Simulation summary

When a rhodium interstitial (Rh_i) in RuSi (Pm-3m, #221) is calculated with RPBE on r2SCAN geometries (remark: not checked against measurements), the heat of solution of Rh from bulk rhodium is 6.34 eV. We ran r2SCAN meta-GGA on Zr on Ti's site in TiB2 (P6/mmm) (rich limits set by the pure elements or spontaneous vacancies, ignoring other compounds) (remark: not checked against measurements; may not be converged with the cell's size) and found that its solution energy of Zr under Ti-rich conditions, relative to bulk Zr is 0.75 eV and its solution energy of Zr under B-rich conditions, relative to bulk Zr is -2.61 eV. We ran RPBE on r2SCAN geometries on a gallium substitutional on titanium (GaTi) in RuTi (Pm-3m, #221) (remark: not checked against measurements) and found that its solution energy of Ga relative to bulk Ga and bulk Ti is 0.25 eV. We ran PBEsol on r2SCAN geometries on a vanadium substitutional on titanium in TiC (Fm-3m, #225) (chemical potentials bounded by the elemental phases or spontaneous vacancy formation, competing compounds not considered) (remark: not checked against measurements) and found that its solution energy of V under Ti-rich conditions, relative to bulk V is -0.52 eV and its solution energy of V under C-rich conditions, relative to bulk V is -1.19 eV. We ran optB86b-vdW on r2SCAN geometries on an yttrium substitutional on niobium (YNb) in NbAl3 (I4/mmm, #139) (remark: not checked against measurements) and found that its solution energy of Y relative to bulk Y and bulk Nb is 1.08 eV. We ran rev-vdW-DF2 on r2SCAN+rVV10 geometries on one He atom in a-SiO_x with x = 1.75 (simulation cell: Si40O70) (most stable site in a single supercell, center 3.16 Å from the nearest unperturbed host atom, shortest guest–host distance d(He–O) = 3.15 Å) (remark: not checked against measurements; the glass is a bond-switching model) and found that its E_sol (vs. free gas, < 0 if bound) is -0.06 eV. We ran optB86b-vdW on r2SCAN geometries on a manganese substitutional on silicon (MnSi) in ZrSi2 (Cmcm, #63) (most favorable crystallographically distinct site) (remark: not checked against measurements) and found that its solution energy of Mn relative to bulk Mn and bulk Si is 1.11 eV. When one Ar atom in Y2Si2O7 in non-crystalline form (most stable site in a single supercell, center 2.48 Å from the nearest unperturbed host atom, shortest guest–host distance d(Ar–O) = 2.78 Å) is calculated with rev-vdW-DF2 on r2SCAN+rVV10 geometries (remark: not checked against measurements; a learned potential made the glass), the E_sol (vs. free gas, < 0 if bound) is 0.58 eV. We ran PBEsol on r2SCAN geometries on an extra Ir atom in amorphous Ta3N5 (charge -1, Fermi level at mid-gap, mean over cells' lowest sites) (remark: not checked against measurements; a learned potential made the glass; charge or spin leaves the guest in some cells; this method may prefer other sites) and found that its insertion energy relative to bulk Ir is 0.99 eV and its E_sol (ref. free Ir atom) is -7.39 eV. When Br bound to the Ti vacancy in TiAlN2 (I4_1/amd, #141) (Br next to 6 N and 3 Ti and 1 Al, one Al atom moved from its own site to a site of Ti, including the vacancy's formation, Br taken from HBr with release of H2, removed Ti referred to the pure element) is calculated with RPBE on rescaled r2SCAN geometries (remark: not checked against measurements), the solution energy E_sol excluding zero-point energy is 10.13 eV and the zero-point-corrected dissolution energy (zero-point term from r²SCAN) is 10.15 eV. When S bound to the Al vacancy in Ni2Al3 (P-3m1, #164) (lowest-energy V_Al site, S coordination: 5 Ni + 6 Al, incl. E_f(V_Al), μ_S from S2(g), μ_Al from pure Al) is calculated with PBEsol on rescaled r2SCAN geometries (remark: not checked against measurements), the solution energy E_sol excluding zero-point energy is 0.49 eV and the zero-point-corrected dissolution energy (zero-point term from r²SCAN) is 0.50 eV. We ran r2SCAN meta-GGA on an Sb atom dissolved interstitially in amorphous NbN (relaxed from the largest voids, site-averaged) (remark: not checked against measurements; a learned potential made the glass; an estimate, as the glass settled further at some sites; the glass settled further at some sites) and found that its insertion energy relative to bulk Sb is 1.68 eV. We ran PBEsol on rescaled r2SCAN geometries on Ar bound to the Ni vacancy in Ni2Si (Pnma, #62) (lowest inequivalent Ni site, Ar next to 10 Ni and 6 Si, vacancy formation included, Ar chemical potential from Ar gas, removed Ni from the pure element) (remark: not checked against measurements) and found that its solution energy E_sol excluding zero-point energy is 8.74 eV and its zero-point-corrected dissolution energy (zero-point term from r²SCAN) is 8.78 eV. When interstitial I in TiSi2 (Fddd) (most stable site, I takes a site of Si and pushes that atom out, I next to 5 Ti and 10 Si, host Si displaced off the lattice sites, I taken from HI with release of H2) is calculated with r2SCAN+rVV10 on rescaled r2SCAN geometries (remark: not checked against measurements; the small cell strains the interstitial, raising its energy), the solution energy E_sol excluding zero-point energy is 4.68 eV and the zero-point-corrected dissolution energy (zero-point term from r²SCAN) is 4.70 eV. We ran r2SCAN meta-GGA on interstitial F in V2N (P-31m) (most stable site, F next to 6 V and 8 N, F taken from HF with release of H2) (remark: not checked against measurements) and found that its solution energy E_sol excluding zero-point energy is 2.12 eV and its solution energy E_sol including zero-point energy is 2.06 eV. When an Ir atom dissolved interstitially in amorphous Na2Si2O5 (+2 charge state, Fermi level at the middle of the gap, averaged over supercells using the most stable site in each) is calculated with r2SCAN+rVV10 on r2SCAN geometries (remark: not checked against measurements; a learned potential made the glass), the insertion energy relative to bulk Ir is 3.41 eV and the E_sol (ref. free Ir atom) is -4.17 eV. We ran r2SCAN meta-GGA on O bound to the Al vacancy in Ti2AlN (P6_3/mmc, #194) (Al vacancy creation plus O insertion beside 3 Ti, chemical potentials set by O2 gas and pure aluminum) (remark: not checked against measurements) and found that its solution energy E_sol excluding zero-point energy is -1.18 eV and its solution energy E_sol including zero-point energy is -1.15 eV. We ran PBEsol on r2SCAN geometries on a silicon substitutional on niobium (SiNb) in Nb4N3 (I4/mmm, #139) (most favorable crystallographically distinct site) (remark: not checked against measurements) and found that its solution energy of Si relative to bulk Si and bulk Nb is 2.88 eV. We ran HSE06 on r2SCAN geometries on an extra Bi atom in porous organosilicate glass (SiCOH) with two methyl groups to three Si (+2 charge state, Fermi level at the middle of the gap, averaged over supercells using the most stable site in each) (remark: not checked against measurements; the glass is a bond-switching model) and found that its E_sol (ref. free Bi atom) is 2.55 eV. We ran PBEsol on r2SCAN geometries on an extra Be atom in amorphous Pd80Si20 (relaxed from the largest voids, mean over sites) (remark: not checked against measurements; a learned potential made the glass) and found that its insertion energy relative to bulk Be is -0.82 eV and its solution energy at the saddle point of the lowest-barrier hop, relative to bulk Be is -0.11 eV. When an Ga atom dissolved interstitially in amorphous Y2O3 (total cell charge 0, mean over cells of the lowest-energy site) is calculated with HSE06 on r2SCAN geometries (remark: not checked against measurements; a learned potential made the glass; the glass settled further in some cells), the E_sol (ref. free Ga atom) is -0.98 eV. When Mn on Ir's site in IrSi (Pnma) (rich limits set by the pure elements or spontaneous vacancies, ignoring other compounds) is calculated with RPBE on r2SCAN geometries (remark: not checked against measurements), the solution energy of Mn under Ir-rich conditions, relative to bulk Mn is 0.47 eV and the solution energy of Mn under Si-rich conditions, relative to bulk Mn is -0.86 eV. We ran r2SCAN meta-GGA on a gold interstitial (Au_i) in Mo3Si (Pm-3n, #223) (remark: not checked against measurements; it pushes an atom of Si off its site) and found that its heat of solution of Au from bulk gold is 7.49 eV. When an Pt atom dissolved interstitially in amorphous Si2N2O (+3 charge state, Fermi level at the middle of the gap, averaged over supercells using the most stable site in each) is calculated with DD-PBE0 on r2SCAN geometries (remark: not checked against measurements; a learned potential made the glass; charge or spin leaves the guest in some cells; the guest binds to a flaw of the glass in some cells), the E_sol (ref. free Pt atom) is 3.11 eV. We ran PBE0-D3(BJ) on r2SCAN+rVV10 geometries on one Ar atom in amorphous hydrogenated silicon-rich nitride (SiN:H) with 13 atomic percent hydrogen (simulation cell Si52N56H16) (most stable site in a single supercell, center 2.57 Å from the nearest unperturbed host atom, shortest guest–host distance d(Ar–H) = 2.66 Å) (remark: not checked against measurements; the glass is a bond-switching model) and found that its E_sol (vs. free gas, < 0 if bound) is -0.19 eV. We ran RPBE on r2SCAN geometries on Bi on Ti's site in Ti2N (P42/mnm) (rich limits set by the pure elements or spontaneous vacancies, ignoring other compounds) (remark: not checked against measurements) and found that its solution energy of Bi under Ti-rich conditions, relative to bulk Bi is 5.27 eV and its solution energy of Bi under N-rich conditions, relative to bulk Bi is 3.49 eV. When an indium interstitial (In_i) in ZrB2 (P6/mmm, #191) is calculated with r2SCAN meta-GGA (remark: not checked against measurements; may not be converged with the cell's size; it pushes an atom of B off its site), the heat of solution of In from bulk indium is 11.42 eV. When a bismuth substitutional on tungsten (BiW) in WN (Pm-3m, #221) (chemical potentials bounded by the elemental phases or spontaneous vacancy formation, competing compounds not considered) is calculated with RPBE on r2SCAN geometries (remark: not checked against measurements), the solution energy of Bi under W-rich conditions, relative to bulk Bi is 6.21 eV and the solution energy of Bi under N-rich conditions, relative to bulk Bi is 5.74 eV. When an extra Co atom in amorphous Ge2As3Se5 (charge +1, Fermi level at mid-gap, mean over cells' lowest sites) is calculated with PBEsol on r2SCAN geometries (remark: not checked against measurements; a learned potential made the glass; the guest binds to a flaw of the glass in some cells), the insertion energy relative to bulk Co is 0.47 eV and the E_sol (ref. free Co atom) is -5.35 eV. We ran r2SCAN meta-GGA on P trapped at a vacancy of Nb in NbSi2 (P6222) (P next to 4 Nb and 9 Si, host Si displaced off the lattice sites, including the vacancy's formation, P taken from PH3 with release of H2, removed Nb referred to the pure element) (remark: not checked against measurements) and found that its solution energy E_sol excluding zero-point energy is 4.69 eV and its solution energy E_sol including zero-point energy is 4.49 eV. When a sodium substitutional on aluminum (NaAl) in OsAl (Pm-3m, #221) is calculated with RPBE on r2SCAN geometries (remark: not checked against measurements), the solution energy of Na relative to bulk Na and bulk Al is 4.72 eV. We ran r2SCAN meta-GGA on an yttrium substitutional on ruthenium (YRu) in RuAl (Pm-3m, #221) (remark: not checked against measurements) and found that its solution energy of Y relative to bulk Y and bulk Ru is 1.52 eV.